Computed values

r2SCAN+rVV10 gives the In(101)/baddeleyite-type ZrO$_{2}$(001) interface an equilibrium interface separation d$_{eq}$ of 2.21 angstrom.
r2SCAN+rVV10 predicts that Sc$_{2}$C(0001)/RbLuO$_{2}$(0001) has a shortest nearest-neighbor distance across the interface of 4.55 angstrom and a dipole-induced potential shift at the interface of 2.73 eV.